First-principles data

1. Ba2Sr7 in P-3m1, (0001) surface, 12.3 Å film: r2SCAN vacuum work function 2.54 eV
2. Pb5S2SeTe2 in C2/m, (010) surface, 8.7 Å film: HISS E_vac − E_CBM 3.40 eV
3. HfCo₂Al₅ in I4/mmm, tetragonal, Pt_Co center, sublattice concentration 1/8: MACE-MPA-0 (machine-learned potential) substitution energy -0.90 eV
4. Pt4AuSn in P21/m, (001) surface, 20.8 Å film: PBEsol DOS within ~0.2 eV of E_F 0.718 states/eV per atom
5. uranyl metaborate in C2/c, monoclinic: HSE06+D3(BJ) theoretical E_g (direct) 4.786 eV
6. SrNiSi2, (11-20) film, about 10 Å thick (on the ordered crystal's own axes), with Pt for the outermost Ni: vdW-DF2 vacuum work function 3.25 eV
7. HfPt₂Au in P4/mmm, tetragonal: HSE12 theoretical energy band gap 0.00 eV
8. Mg4RhNi in P4/mmm, (110) surface, 4.4 Å film: r2SCAN γ_surf 1.25 J/m^2
9. cubic cesium hexabromohafnate(111) slab, film 12.4 angstroms in thickness: PET-OMAD-S (machine-learned potential) γ_surf 0.05 J/m^2
10. PtIn2, (101) film, about 11 Å thick: rev-vdW-DF2 (remark: doubtful) DOS within ~0.2 eV of E_F 0.456 states/eV per atom
11. Hf₃ZrSe₃Te₅ in P3m1, trigonal: MS0 DOS within ~0.4 eV of E_F 0.186 states/eV per atom
12. HfTiSe₂Te₂ in P3m1, trigonal, As_Te center (site 1 of 4), sublattice concentration 1/12: optB88-vdW (remark: doubtful: it includes the strain energy of another functional's geometry) substitution energy 0.60 eV
13. NbCr in Pm-3m, (110) surface, 4.3 Å film: HSE06 (remark: doubtful: it includes the strain energy of another functional's geometry) γ_surf 1.66 J/m^2
14. MoVTe₄ in P-3m1, trigonal, neutral Mo_Te center (site 3 of 4), supercell of 36 atoms: r²SCAN+rVV10 (remark: doubtful: the moment doesn't fit the electron count, so bands are partly filled on this k-mesh) theoretical gap between the highest occupied and lowest unoccupied levels 0.000 eV
15. CaIn₂SnBi₂(010) slab in Pmc2₁, orthorhombic, film 10.7 angstroms in thickness: HSE06 theoretical energy band gap 0.00 eV
16. Zr4MnRh3 in P4/mmm, (110) surface, 6.8 Å film: r2SCAN total magnetic moment per atom 0.31 μB per atom
17. CaNiO₃ in I4/mcm, tetragonal: r2SCAN volume 10.1 Å3/atom
18. Cd3Hg2ZnSbSe5 in P1, middle pair: r2SCAN shortest Sb–Sb distance 2.965 Å
19. Ba₄Si₃GeN₈ in P-4, tetragonal: HSE06 ρ 5.801 g cm⁻³, mean distance to the closest neighbouring atom 2.013 Å, unit-cell parameter a 5.573 Å, unit-cell parameter c 7.541 Å, Si–neighbour distance averaged over the 4 closest atoms 1.752 Å, Ge–neighbour distance averaged over the 4 closest atoms 1.849 Å
20. Na₂TlAs(010) slab in P2₁/m, monoclinic, film 9.1 angstroms in thickness: HISS+SOC ionization energy 3.61 eV
21. rhombohedral tetraaluminium tricarbide, Cu_Al center (site 2 of 2), sublattice concentration 1/16: r2SCAN (remark: doubtful: the moment doesn't fit the electron count, so bands are partly filled on this k-mesh) net spin magnetization integrated over the cell 0.684 μ_B, largest local spin magnetic moment μ_spin 0.141 μ_B
22. Nb₈Pd, (001) surface slab, slab thickness ca. 14 Å, Miller indices {110} in the underlying cubic lattice, Zr substitution at the outermost Nb positions: PBEsol vacuum work function 4.41 eV
23. WAl5 in P6322, Co substituting for W, 12.5% Co: PBEsol DOS within ~0.4 eV of E_F 0.239 states/eV per atom
24. ZrTiTa₁₂W₂ in Fm-3, cubic: r2SCAN ρ 15.20 g cm⁻³, mean distance to the closest neighbouring atom 2.695 Å, unit-cell parameter a 10.54 Å, Ti–neighbour distance averaged over the 12 closest atoms 2.885 Å, Zr–neighbour distance averaged over the 12 closest atoms 3.019 Å